{"compound": "amorphous Al2O3 with 7.2 F per nm²", "system": "C atom (bonded to 3 H and C; one of 4 alike) of intact adsorbed SiH3(NiPr2), coverage 0.90 per nm²", "method": "HSE06 ΔSCF on r2SCAN+rVV10 geometries", "remark": "its lab check passed, but had no case like this; one small patch, and a learned potential made the glass; the surface is metastable, as it has a lower form; a bond of the surface opens", "C 1s core ionization energy (relative to the vacuum level of the surface with no adsorbate, calibrated using one experimental peak) [eV]": 291.23}
{"compound": "bare NiSi(010), in the setting Pnma, whose b is the shortest axis", "system": "C atom (bonded to 3 H and C) of intact adsorbed EtOH, coverage 0.89 per nm²", "method": "PBEsol ΔSCF on r2SCAN+rVV10 geometries", "remark": "its lab check passed, but had no case like this; the thin slab distorts; the surface is metastable, as it has a lower form; the hole is probably overscreened in this small cell", "BE(C 1s) relative to the Fermi edge with single-line experimental calibration [eV]": 285.54}
{"compound": "gaseous (N,N'-diisopropylacetamidinato)copper dimer ([Cu(iPr-amd)]2)", "system": "C atom (bonded to 2 N and C; one of 2 alike), isolated, in vacuum", "method": "HSE06 ΔSCF on r2SCAN+rVV10 geometries", "remark": "its lab check passed, but lacked some of these elements", "C 1s CEBE (vs. vacuum, calibrated to one measured line) [eV]": 291.59, "XPS chemical shift of C 1s vs. C bonded to 4 H in CH4(g) [eV]": 0.75}
{"compound": "clean (110)-oriented RuAl surface", "system": "C atom (bonded to H, O and 2 C) of intact adsorbed AlMe2(OiPr), surface concentration Γ = 1.00 nm⁻²", "method": "RPBE ΔSCF on r2SCAN+rVV10 geometries", "remark": "its lab check passed, but had no case like this; at best metastable, as a reacted form is lower", "BE(C 1s) relative to the Fermi edge with single-line experimental calibration [eV]": 286.57}